Calculated properties

Q: What does DFT-PBEsol give for the Mn-Fe-Al compound MnFe2Al3 (space group Cmmm) (external pressure of 8 GPa)?
A: The distance from Mn to its farthest first-shell neighbor is 2.872 Å and the ΔV/V is -4.152 %.

Task: estimate the DFT-HSE06 result for Mn3GaVSe8 (space group R3m) (-1% biaxial strain in the (0001) plane) (remark: doubtful).
Answer: magnetic moment 0.54 μB per atom